DFT results

With DFT (r2SCAN), we obtain for osmium impurity atoms dissolved in TiSi (space group Pnma) (chemical potentials bounded by the elemental phases or spontaneous vacancy formation, competing compounds not considered) (remark: this method missed its lab check) an equilibrium activation energy for diffusion by the Ti vacancy mechanism, relative to its most stable site (Ti-rich limit) of 8.23 eV and an equilibrium activation energy for diffusion by the Ti vacancy mechanism, relative to its most stable site (Si-rich limit) of 4.57 eV.